| Compound | System | Method | Remark | Result |
|---|---|---|---|---|
| amorphous In-Ga-Zn oxide (In:Ga:Zn = 2:3:1) | In atom (neighbours O at 2.11, 2.12, 2.17, 2.27 and 2.30 Å; H at 1.98 Å; nearest metal In at 3.18 Å; 1.97 Å from the defect) at an O vacancy holding one H (charge +1; as H on metal; the missing O was bonded to 3 In; nearest metals In at 2.0 Å, In at 2.1 Å, In at 2.4 Å, Ga at 3.1 Å and Zn at 3.3 Å) | r2SCAN | such values missed their lab check, which had only other elements; a learned potential made the glass | ¹¹⁵In C_Q -208 MHz; asymmetry η_Q of the quadrupole coupling tensor 0.68 |
| amorphous InZnO_x (In/Zn = 1/2) | In atom (bonded to 5 O and 1 H; to 6 O without the defect; 2.33 Å from the defect) at an O vacancy with one H 2.9 Å away (charge -1; as H on metal; the missing O was bonded to 1 In and 3 Zn; the metals nearest to the vacant site are Zn at 1.5 Å, Zn at 1.6 Å, Zn at 1.9 Å, In at 2.7 Å and In at 2.9 Å) | r2SCAN | such values missed their lab check, which had only other elements; a learned potential made the glass; metals trap two of the electrons, and in HSE06 such forms are almost never as stable as charge +1 | ¹¹⁵In C_Q 297 MHz; asymmetry η_Q of the quadrupole coupling tensor 0.77 |
| amorphous InGaO_x (In/Ga = 2/1) | In atom (bonded to 6 O; to 5 O without the defect; 3.85 Å from the defect) at interstitial H (charge -1; as H on metal; nearest metals Ga at 1.6 Å, In at 2.5 Å, In at 2.8 Å, In at 3.0 Å and Ga at 3.2 Å) | HSE06 on r2SCAN geometries | such values missed their lab check, which had only other elements; a learned potential made the glass; usually not the lowest form at this charge | ¹¹⁵In C_Q 174 MHz |
| non-crystalline In–Ga–Zn oxide with [In]:[Ga]:[Zn] = 5:1:3 | In atom (bonded to 5 O; 3.52 Å from the defect) at interstitial H (charge -1; as a hydroxyl; nearest metals Zn at 2.4 Å, Zn at 2.5 Å, In at 2.7 Å, In at 3.0 Å and Zn at 3.1 Å) | HSE06 on r2SCAN geometries | such values missed their lab check, which had only other elements; a learned potential made the glass; it may ionize in a larger cell; metals trap two of the electrons, and in HSE06 such forms are almost never as stable as charge +1; the sign means little, as η is near 1 | ¹¹⁵In C_Q -149 MHz |
| amorphous InZnO_x (In/Zn = 5/1) | In atom (bonded to 5 O at 2.07 to 2.49 Å), pristine structure from quench run 6 | LAK on r2SCAN geometries | such values missed their lab check, which had only other elements; a learned potential made the glass | ¹¹⁵In C_Q 200 MHz |
| amorphous-phase In2O3 | In atom (bonded to 6 O; 3.16 Å from the defect) at an O vacancy holding two H (charge +2; as one H on metal and a hydroxyl; the missing O was bonded to 3 In; nearest metals In at 2.2 Å, In at 2.3 Å, In at 2.4 Å, In at 3.2 Å and In at 3.2 Å) | LAK on r2SCAN geometries | such values missed their lab check, which had only other elements; a learned potential made the glass | ¹¹⁵In C_Q -71 MHz |
| amorphous InZnO_x (In/Zn = 1/1) | In atom (bonded to 5 O; 2.62 Å from the defect) at an O vacancy (charge 0; the missing O was bonded to 2 In and 2 Zn; nearest metals In at 1.4 Å, Zn at 1.7 Å, In at 2.6 Å, Zn at 2.7 Å and Zn at 3.0 Å) | LAK on r2SCAN geometries | such values missed their lab check, which had only other elements; a learned potential made the glass; it may ionize in a larger cell | ¹¹⁵In C_Q -158 MHz |
| non-crystalline In–Ga–Zn oxide with [In]:[Ga]:[Zn] = 3:1:1 | In atom (bonded to 5 O at 2.06 to 2.24 Å), pristine structure from quench run 5 | r2SCAN with semicore states | such values missed their lab check, which had only other elements; a learned potential made the glass | ¹¹⁵In C_Q -196 MHz |
| non-crystalline In–Ga–Zn oxide with [In]:[Ga]:[Zn] = 2:1:1 | In atom (bonded to 5 O; to 6 O without the defect; 2.62 Å from the defect) at an O vacancy (charge 0; the missing O was bonded to 1 In and 2 Ga; nearest metals Ga at 1.1 Å, Ga at 1.7 Å, In at 2.6 Å, In at 3.0 Å and Zn at 3.3 Å) | r2SCAN | such values missed their lab check, which had only other elements; a learned potential made the glass | ¹¹⁵In C_Q -276 MHz; asymmetry η_Q of the quadrupole coupling tensor 0.72 |
| non-crystalline In–Ga–Zn oxide with [In]:[Ga]:[Zn] = 10:1:1 | In atom (bonded to 6 O; 3.84 Å from the defect) at an O vacancy holding one H (charge +1; as H on metal; the missing O was bonded to 3 In and 1 Zn; nearest metals In at 2.2 Å, In at 2.3 Å, Zn at 2.7 Å, In at 2.7 Å and Zn at 3.6 Å) | r2SCAN | such values missed their lab check, which had only other elements; a learned potential made the glass | ¹¹⁵In C_Q -134 MHz; asymmetry η_Q of the quadrupole coupling tensor 0.58 |
| non-crystalline In–Ga–Zn oxide with [In]:[Ga]:[Zn] = 2:1:2 | In atom (with a share of the trapped electrons; neighbours O at 2.11, 2.17, 2.22 and 2.31 Å; nearest metal In at 2.84 Å; 2.1 Å from the defect) at an O vacancy with one H 2.9 Å away (charge -1; as H on metal; the missing O was bonded to 2 Ga and 1 Zn; the metals nearest to the vacant site are In at 2.1 Å, In at 2.1 Å, Zn at 2.2 Å, Zn at 3.3 Å and Ga at 3.4 Å) | HSE06 on r2SCAN geometries | such values missed their lab check, which had only other elements; a learned potential made the glass; it may ionize in a larger cell; metals trap two of the electrons, and in HSE06 such forms are almost never as stable as charge +1; includes a lasting rearrangement of the glass; the sign means little, as η is near 1 | ¹¹⁵In C_Q 93 MHz; asymmetry η_Q of the quadrupole coupling tensor 0.84 |
| amorphous In-Ga-Zn oxide (In:Ga:Zn = 1:1:2) | In atom (bonded to 5 O; to 6 O without the defect; 2.34 Å from the defect) at an O vacancy (charge +2; the missing O was bonded to 2 In and 2 Zn; nearest metals Zn at 2.3 Å, In at 2.3 Å, In at 2.3 Å, Zn at 2.8 Å and Zn at 3.2 Å) | LAK on r2SCAN geometries | such values missed their lab check, which had only other elements; a learned potential made the glass | ¹¹⁵In C_Q -224 MHz |
| non-crystalline In–Ga–Zn oxide with [In]:[Ga]:[Zn] = 3:2:1 | In atom (bonded to 6 O; 2.60 Å from the defect) at interstitial H (charge -1; as a hydroxyl; nearest metals Ga at 2.6 Å, Ga at 2.6 Å, In at 2.6 Å, Ga at 2.6 Å and In at 2.7 Å) | LAK on r2SCAN geometries | such values missed their lab check, which had only other elements; a learned potential made the glass; it may ionize in a larger cell; metals trap two of the electrons, and in HSE06 such forms are almost never as stable as charge +1; the sign means little, as η is near 1 | ¹¹⁵In C_Q 229 MHz |
| amorphous InZnO_x (In/Zn = 2/1) | In atom (bonded to 5 O; to 4 O without the defect; 3.74 Å from the defect) at an O vacancy with one H 3.3 Å away (charge -1; as H on metal; the missing O was bonded to 3 In and 1 Zn; the metals nearest to the vacant site are In at 1.8 Å, In at 1.9 Å, In at 2.0 Å, In at 3.4 Å and In at 3.5 Å) | LAK on r2SCAN geometries | such values missed their lab check, which had only other elements; a learned potential made the glass; metals trap two of the electrons, and in HSE06 such forms are almost never as stable as charge +1 | ¹¹⁵In C_Q 249 MHz |
| amorphous InGaO_x (In/Ga = 3/1) | In atom (bonded to 6 O; to 5 O without the defect; 2.52 Å from the defect) at interstitial H (charge +1; as a hydroxyl; nearest metals Ga at 2.5 Å, In at 2.5 Å, Ga at 2.7 Å, In at 2.7 Å and Ga at 3.0 Å) | r2SCAN | such values missed their lab check, which had only other elements; a learned potential made the glass; includes a lasting rearrangement of the glass | ¹¹⁵In C_Q 305 MHz; asymmetry η_Q of the quadrupole coupling tensor 0.18 |
| non-crystalline In–Ga–Zn oxide with [In]:[Ga]:[Zn] = 2:1:3 | In atom (bonded to 6 O at 2.10 to 2.58 Å), pristine structure from quench run 6 | r2SCAN with semicore states | such values missed their lab check, which had only other elements; a learned potential made the glass | ¹¹⁵In C_Q 206 MHz |
| non-crystalline In–Ga–Zn oxide with [In]:[Ga]:[Zn] = 4:1:1 | In atom (neighbours O at 2.02, 2.04, 2.16 and 2.38 Å; H at 1.78 Å; nearest metal Zn at 3.11 Å; 1.78 Å from the defect) at an O vacancy holding two H (charge 0; as two H on metals; the missing O was bonded to 3 In; nearest metals In at 2.1 Å, In at 2.2 Å, In at 2.2 Å, In at 3.0 Å and In at 3.4 Å) | HSE06 on r2SCAN geometries | such values missed their lab check, which had only other elements; a learned potential made the glass | ¹¹⁵In C_Q -278 MHz; asymmetry η_Q of the quadrupole coupling tensor 0.82 |
| non-crystalline In–Ga–Zn oxide with [In]:[Ga]:[Zn] = 3:1:2 | In atom (bonded to 5 O; 2.50 Å from the defect) at an O vacancy (charge +2; the missing O was bonded to 3 In; nearest metals In at 2.5 Å, In at 2.6 Å, In at 3.0 Å, Zn at 3.2 Å and Zn at 3.4 Å) | HSE06 on r2SCAN geometries | such values missed their lab check, which had only other elements; a learned potential made the glass | ¹¹⁵In C_Q 420 MHz |
| amorphous InGaO_x (In/Ga = 1/2) | In atom (bonded to 6 O; to 5 O without the defect; 2.83 Å from the defect) at interstitial H (charge -1; as a hydroxyl; nearest metals Ga at 2.5 Å, Ga at 2.6 Å, In at 2.6 Å, Ga at 2.8 Å and In at 2.8 Å) | r2SCAN | such values missed their lab check, which had only other elements; a learned potential made the glass; metals trap two of the electrons, and in HSE06 such forms are almost never as stable as charge +1; includes a lasting rearrangement of the glass | ¹¹⁵In C_Q 297 MHz; asymmetry η_Q of the quadrupole coupling tensor 0.81 |
| amorphous InGaO_x (In/Ga = 1/1) | In atom (bonded to 6 O at 2.10 to 2.27 Å), pristine structure from quench run 6 | LAK on r2SCAN geometries | such values missed their lab check, which had only other elements; a learned potential made the glass | ¹¹⁵In C_Q 152 MHz |
| amorphous-phase InGaZnO4 | In atom (with a share of the trapped electrons; neighbours O at 2.17, 2.22 and 2.23 Å; nearest metal Zn at 2.58 Å; 1.42 Å from the defect) at an O vacancy with one H 2.7 Å away (charge -1; as H on metal; the missing O was bonded to 1 In and 3 Zn; the metals nearest to the vacant site are In at 1.4 Å, Zn at 2.2 Å, Zn at 2.4 Å, Zn at 3.0 Å and In at 3.2 Å) | r2SCAN | such values missed their lab check, which had only other elements; a learned potential made the glass; metals trap two of the electrons, and in HSE06 such forms are almost never as stable as charge +1; includes a lasting rearrangement of the glass | ¹¹⁵In C_Q -284 MHz; asymmetry η_Q of the quadrupole coupling tensor 0.45 |
| amorphous InZnO_x (In/Zn = 1/5) | In atom (bonded to 5 O; 3.05 Å from the defect) at an O vacancy holding two H (charge 0; as two H on metals; the missing O was bonded to 2 In and 2 Zn; nearest metals Zn at 1.9 Å, In at 2.2 Å, In at 2.5 Å, Zn at 2.7 Å and Zn at 3.6 Å) | r2SCAN | such values missed their lab check, which had only other elements; a learned potential made the glass | ¹¹⁵In C_Q 350 MHz; asymmetry η_Q of the quadrupole coupling tensor 0.73 |
| non-crystalline In–Ga–Zn oxide with [In]:[Ga]:[Zn] = 5:1:6 | In atom (bonded to 6 O; 2.54 Å from the defect) at interstitial H (charge -1; as a hydroxyl; nearest metals Zn at 2.4 Å, In at 2.4 Å, Zn at 2.4 Å, In at 2.5 Å and Zn at 2.9 Å) | r2SCAN | such values missed their lab check, which had only other elements; a learned potential made the glass; the structure isn't a minimum in HSE06; it may ionize in a larger cell; metals trap two of the electrons, and in HSE06 such forms are almost never as stable as charge +1 | ¹¹⁵In C_Q 192 MHz; asymmetry η_Q of the quadrupole coupling tensor 0.60 |
| amorphous In-Ga oxide (In:Ga = 1:5) | In atom (bonded to 6 O; 3.76 Å from the defect) at interstitial H (charge +1; as a hydroxyl; nearest metals Ga at 2.3 Å, Ga at 2.5 Å, In at 2.5 Å, Ga at 2.6 Å and Ga at 3.0 Å) | r2SCAN | such values missed their lab check, which had only other elements; a learned potential made the glass | ¹¹⁵In C_Q 165 MHz; asymmetry η_Q of the quadrupole coupling tensor 0.38 |
| non-crystalline In–Ga–Zn oxide with [In]:[Ga]:[Zn] = 1:1:4 | In atom (bonded to 6 O; 2.91 Å from the defect) at interstitial H (charge +1; as a hydroxyl; nearest metals Zn at 2.4 Å, Zn at 2.4 Å, Zn at 2.4 Å, Zn at 2.6 Å and In at 2.7 Å) | HSE06 on r2SCAN geometries | such values missed their lab check, which had only other elements; a learned potential made the glass; includes a lasting rearrangement of the glass | ¹¹⁵In C_Q 367 MHz |
| non-crystalline In–Ga–Zn oxide with [In]:[Ga]:[Zn] = 4:2:3 | In atom (bonded to 5 O; 3.07 Å from the defect) at an O vacancy with one H 2.8 Å away (charge -1; as H on metal; the missing O was bonded to 3 In; the metals nearest to the vacant site are In at 1.9 Å, In at 2.0 Å, In at 2.5 Å, In at 3.1 Å and In at 3.2 Å) | r2SCAN | such values missed their lab check, which had only other elements; a learned potential made the glass; metals trap two of the electrons, and in HSE06 such forms are almost never as stable as charge +1 | ¹¹⁵In C_Q -224 MHz; asymmetry η_Q of the quadrupole coupling tensor 0.71 |